First-principles data

ordered Mg$_{0.2}$Zn$_{0.8}$S (space group R3m); MACE-MPA-0+D3(BJ) (machine-learned potential); formation energy: -1.0 eV per atom
ordered GaTe$_{0.5}$Se$_{0.5}$ (space group R3m); PBE+D3(BJ); shear modulus (Hill average): 17.52 GPa; Young's modulus (Hill average): 43.77 GPa; elastic constant C11: 80.19 GPa; elastic constant C12: 20.33 GPa; elastic constant C13: 12.71 GPa